DFT results

| compound | space group | method | enthalpy of formation [eV atom⁻¹] | measured |
|---|---|---|---|---|
| PbMoO$_4$ (lead molybdate) | I4$_1$/amd, tetragonal | r2SCAN0 | -1.85 | PbMoO4 (wulfenite, I41/a): formation enthalpy -1051.9 kJ/mol, or -1.817 eV/atom (298.15 K) |
| SrLu2S4 | Cmcm | r2SCAN+rVV10 | -2.42 | - |
| Ba2AsF | Pbca | HSE06+D3 | -2.35 | - |
| Rb2SbH | I4mm | r2SCAN+rVV10 | -0.42 | - |
| HfSnN2 | R3m | r2SCAN+rVV10 | -0.85 | - |
| Sc2VO5 | P21/m | r2SCAN+U | -3.35 | - |
| WMnIr$_6$ | P$\bar{6}$m2, hexagonal | r2SCAN | -0.31 | - |
| SrAlSiN3 | Cc | r2SCAN+rVV10 | -1.53 | - |
| Ba24Zr3RuO31S | Pmm2 | r2SCAN | -2.83 | - |
| Y2Ta2O5N2 | I4122 | r2SCAN | -2.95 | - |
| NbPtAl | F$\bar{4}$3m, cubic | r2SCAN | -0.80 | - |
| CsNb$_3$O$_8$ | Cmcm, orthorhombic | HSE06 | -2.72 | - |
| Cs2CuSbSe4 | Fddd | HSE06 | -0.72 | - |
| ErPt4In | F-43m | r2SCAN | -0.88 | - |
| Mg$_7$VO$_8$ | Fm$\bar{3}$m, cubic | r2SCAN | -2.87 | - |
| Ir$_{10}$Au$_{22}$Be$_{15}$ | Pm, monoclinic | r2SCAN | -0.29 | - |